Formula; Symmetry; System; Theory; Remark; Mean density of states in a window of roughly ±0.2 eV centred on E_F [states/eV per atom]; Maximum local spin moment [μ_B]
TiRhCoSn (110); F-43m; 6.5-Å-thick slab; GAM; "not the ground state; doubtful"; 0.684; 1.161